* bare W(110), reaction SiCl4 → SiCl3* + Cl* (dissociative adsorption), 1.13 nm² cell: r2SCAN+rVV10 (remark: other bonds change too) zero-point energy correction to the reaction energy from the separated reactants to the product -0.01 eV
* cubic Sc₂O₃, complex of an Al dopant on a Sc site and a vacant O site (Al_Sc–Va_O), charge +2, on the Sc site with 6 O at 2.08 to 2.16 Å, atom: Al with 5 O at 1.82 to 1.95 Å, part of the defect: r2SCAN ΔSCF (remark: such values missed their lab check, which had only other elements) ΔE_B(Al 2p) relative to Al_Sc (q = 0) 0.42 eV, Al 2p BE shift due to initial-state effects, relative to the Al-on-Sc defect at q = 0 0.38 eV, final-state contribution to the Al 2p core-level shift relative to Al on the Sc site in charge state 0 0.04 eV